{"compound": "MgGeAs₂", "space_group": "Pna2₁", "method": "PBEsol", "m_h* (harmonic average over directions) [m0]": 0.174}
{"compound": "Sc2InN3", "space_group": "P-3m1", "system": "+2% biaxial strain in the (10-10) plane", "method": "r²SCAN+D3(BJ)", "m_h* (harmonic average over directions) [m0]": 0.437}
{"compound": "Ga₂B₂N₃As", "space_group": "Pmm2", "system": "under 2 GPa", "method": "r²SCAN+rVV10", "m_h* (harmonic average over directions) [m0]": 1.181}
{"compound": "ordered W₀.₅Mo₀.₅S₀.₂₅Se₁.₇₅", "space_group": "Pm", "system": "+4.5% biaxial (001) strain at constant perpendicular cell length", "method": "r²SCAN+D3(BJ)", "m_h* (harmonic average over directions) [m0]": 0.729, "energy relative to the unstrained structure [meV atom⁻¹]": 56.75, "⟨σ_∥⟩ (tension positive) [GPa]": 9.308}
{"compound": "InGa4AlP6", "space_group": "P3m1", "method": "PBE", "m_h* (harmonic average over directions) [m0]": 0.325}
{"compound": "SiGeN2O", "space_group": "P21", "method": "rSCAN", "remark": "doubtful", "m_h* (harmonic average over directions) [m0]": 2.101}
{"compound": "ScNbO4", "space_group": "P-4m2", "system": "on the lattice of YNbO4", "method": "TPSS", "remark": "doubtful", "m_h* (harmonic average over directions) [m0]": 1.669}
{"compound": "ordered In₀.₅Sc₀.₅N", "space_group": "P3m1", "method": "PBEsol", "remark": "doubtful", "m_h* (harmonic average over directions) [m0]": 0.581}
{"compound": "ordered Mg₀.₄Zn₀.₆O", "space_group": "R3m", "system": "uniaxial strain ∥ [0001]: -1%", "method": "vdW-DF-cx", "m_h* (harmonic average over directions) [m0]": 0.805}
{"compound": "cubic perovskite YAlO₃", "method": "PBE", "m_h* (harmonic average over directions) [m0]": 0.743}
{"compound": "GeSi₅C₆", "space_group": "P3m1", "system": "+3% axial strain along [112̄0] at fixed cross-section", "method": "LDA", "m_h* (harmonic average over directions) [m0]": 0.589, "energy relative to the unstrained structure [meV atom⁻¹]": 13.65, "uniaxial normal stress (compression negative) [GPa]": 13.57}
{"compound": "ScSbSe₂Te", "space_group": "R3m", "method": "PBE+D3(BJ)", "remark": "doubtful: the gap is so narrow that the bands may be inverted", "m_h* (harmonic average over directions) [m0]": 0.186}
{"compound": "ordered LiTa₀.₅Nb₀.₅O₃", "space_group": "R3", "method": "PBE", "m_h* (harmonic average over directions) [m0]": 1.814}
{"compound": "ordered Sn₀.₅Ge₀.₂₅Si₀.₂₅O₂", "space_group": "Pm", "system": "(001) in-plane biaxial strain of +0.5%", "method": "PBE+D3(BJ)", "m_h* (harmonic average over directions) [m0]": 1.676, "energy relative to the unstrained structure [meV atom⁻¹]": 0.416, "⟨σ_∥⟩ (tension positive) [GPa]": 1.295}
{"compound": "LaYLu₂O₆", "space_group": "Pm", "system": "uniaxial strain ∥ [100]: -1%", "method": "revTPSS", "remark": "doubtful", "m_h* (harmonic average over directions) [m0]": 0.998}
{"compound": "ordered InGa₀.₅Al₀.₅O₃", "space_group": "Cm", "system": "(001) in-plane biaxial strain of -1%", "method": "LAK", "m_h* (harmonic average over directions) [m0]": 2.322}
{"compound": "Na2TaNbO6", "space_group": "Pmm2", "system": "at 12 GPa", "method": "PBEsol", "remark": "doubtful", "m_h* (harmonic average over directions) [m0]": 1.546}
{"compound": "HgZnSiTe₄", "space_group": "I4̄", "method": "MS2", "remark": "doubtful", "m_h* (harmonic average over directions) [m0]": 0.253}
{"compound": "ordered In₀.₅Ga₀.₅S", "space_group": "P6̄m2", "method": "LDA", "m_h* (harmonic average over directions) [m0]": 0.303, "Voigt–Reuss–Hill shear modulus [GPa]": 20.10, "Hill-averaged Young's modulus [GPa]": 50.79, "elastic modulus C11 [GPa]": 99.57, "elastic modulus C12 [GPa]": 30.33}
{"compound": "LuAl₃O₆", "space_group": "R3", "method": "PBE", "remark": "doubtful", "m_h* (harmonic average over directions) [m0]": 2.286}
{"compound": "CaCdAsI", "space_group": "Pmm2", "method": "PBE+SOC", "remark": "doubtful", "m_h* (harmonic average over directions) [m0]": 2.028}
{"compound": "ordered MoS₀.₅Se₁.₅", "space_group": "P3̄m1", "method": "LDA", "m_h* (harmonic average over directions) [m0]": 1.026}
{"compound": "ordered Sn₀.₂Si₀.₈C", "space_group": "P3m1", "system": "uniaxial strain ∥ [112̄0]: +3%", "method": "PBE+D3(BJ)", "m_h* (harmonic average over directions) [m0]": 0.610, "energy relative to the unstrained structure [meV atom⁻¹]": 12.10, "uniaxial normal stress (compression negative) [GPa]": 11.10}
{"compound": "ordered InGa₀.₅Al₁.₅PN₂", "space_group": "P1", "system": "(001) in-plane biaxial strain of +3.6%", "method": "PBE", "m_h* (harmonic average over directions) [m0]": 0.320, "energy relative to the unstrained structure [meV atom⁻¹]": 27.09, "⟨σ_∥⟩ (tension positive) [GPa]": 7.799}
{"compound": "Ti₂SiO₆", "space_group": "C2", "system": "uniaxial strain ∥ [001]: -2%", "method": "AM05", "remark": "doubtful", "m_h* (harmonic average over directions) [m0]": 2.101, "energy relative to the unstrained structure [meV atom⁻¹]": 1.329, "uniaxial normal stress (compression negative) [GPa]": -0.941}
{"compound": "ordered Cd₀.₅Zn₀.₅S₀.₅Se₀.₅", "space_group": "P3m1", "system": "uniaxial strain ∥ [0001]: +3.6%", "method": "LDA", "remark": "doubtful: the gap is so narrow that the bands may be inverted", "m_h* (harmonic average over directions) [m0]": 0.149}
{"compound": "pyrochlore La2Ti2O7", "space_group": "Fd-3m", "system": "+3% biaxial strain in the (001) plane, other dimensions held", "method": "r2SCAN", "m_h* (harmonic average over directions) [m0]": 0.682, "energy relative to the unstrained structure [meV atom⁻¹]": 28.39, "⟨σ_∥⟩ (tension positive) [GPa]": 11.40}
{"compound": "GaAl2Sb3", "space_group": "I-4m2", "system": "-1% uniaxial strain along [001]", "method": "PBE", "m_h* (harmonic average over directions) [m0]": 0.127, "energy relative to the unstrained structure [meV atom⁻¹]": 0.504, "uniaxial normal stress (compression negative) [GPa]": -0.555}
{"compound": "HgCd₂S₂Se", "space_group": "Imm2", "system": "same cell size and shape as HgZn₂S₂Se", "method": "PBEsol", "m_h* (harmonic average over directions) [m0]": 0.150}
{"compound": "InB₅N₆", "space_group": "P6̄2m", "system": "under 4 GPa", "method": "r²SCAN+D3(BJ)", "remark": "doubtful", "m_h* (harmonic average over directions) [m0]": 0.729}
{"compound": "Ti₃SiO₈", "space_group": "C2/m", "method": "PBEsol", "m_h* (harmonic average over directions) [m0]": 2.156}
{"compound": "Pb₃GaPO₇", "space_group": "P6₃mc", "method": "PBE", "remark": "doubtful", "m_h* (harmonic average over directions) [m0]": 1.410}